First-principles data

- HfVPtS6 (hafnium vanadium platinum sulfide) (Cm): DFT-HSE06 magnetic moment 0.11 Bohr magnetons per atom
- Cr3Sn intermetallic (Pm-3n), on the lattice of Cr3Al: DFT-r2SCAN magnetic moment 0.00 Bohr magnetons per atom